Calculated properties

Mn₂NiGe in I4/mmm, no. 139 | DFT-r2SCAN | cell volume per atom: 13.2 Å³/atom
MgSbTe in Cm, no. 8 | r2SCAN+rVV10 | formation energy from the elements: -0.67 eV per atom
HfTi₂N₄ in C2/c, no. 15 | DFT-r2SCAN | formation energy from the elements: -1.65 eV per atom
Cr₂Cu₅Ga₃ in P4/nmm, no. 129 | DFT-r2SCAN | ρ: 8.06 g/cm³ | energy above the convex hull of competing phases: 33 meV/atom | DOS at the Fermi level: 0.29 per eV per atom
V₈Mn₁₂C₅ in Pmmm, no. 47 | DFT-r2SCAN (remark: the magnetic order is undecided) | net magnetization: 0.29 μB per atom
Li₂FeF₄ in Pmmm, no. 47 | r2SCAN+U | ρ: 2.26 g/cm³ | energy above the convex hull of competing phases: 133 meV/atom
Cs2Mg3Te4 in Ibam, gap: G0W0, wavelength: 589, thickness: 500 | r2SCAN+rVV10 with independent particles and G0W0's gap, at 589 nm | sub-direct-gap refractive index n(589 nm): 2.15 | double refraction at 589 nm (if that is longer than the direct-gap wavelength): 0.002
GdY₃RuI₅ in Aem2, no. 39 | DFT-r2SCAN | bulk modulus K: 22 GPa
Rb6As2TeSe3S4 in P-1 | DFT-HSE06 | calculated E_g (direct): 2.50 eV | ρ: 3.39 g/cm³ | energy above the convex hull of competing phases: 9 meV/atom
ScNi3H in Pm-3m | DFT-PBEsol | net magnetization: 0.00 μB per atom
SnMo₂Se₅ in P2₁/c, no. 14 | r2SCAN+rVV10 | net magnetization: 0.00 μB per atom
Mg2Ta7V2Be32C26 in P4/mmm | DFT-r2SCAN | max. atomic moment: 0.90 Bohr magnetons | J_s: 0.00 T | absolute DOS spin polarization at E_F: 0.00 % | energy of the lowest non-ferromagnetic order relative to the ferromagnetic state: -34 meV per magnetic atom
dhcp cobalt metal | DFT-r2SCAN | ρ: 9.16 g/cm³ | energy above the convex hull of competing phases: 23 meV/atom | crystal binding energy relative to isolated atoms: 4.71 eV per atom | DOS at the Fermi level: 0.63 per eV per atom; vs experiment: Co (hcp, P63/mmc): cohesive energy = 102 kcal/mol (heat of sublimation); Co (α, hcp, P63/mmc): density = 8.9 g/cm³ (293 K)
niobium(IV) oxide (NbO₂) in P4̄2₁m, no. 113, non-spin-polarized | DFT-r2SCAN | ρ: 5.89 g/cm³ | crystal binding energy relative to isolated atoms: 6.79 eV per atom; vs experiment: NbO2 (tetragonal, I41/a): density = 5.9 g/cm³ (theoretical density), cohesive energy = 6.9272 eV per atom (0 K)
Mg₃Co₂Ru in P3̄m1, no. 164 | DFT-r2SCAN | formation energy from the elements: 0.15 eV per atom
LuWN3 in Pnma | DFT-r2SCAN | net magnetization: 0.00 μB per atom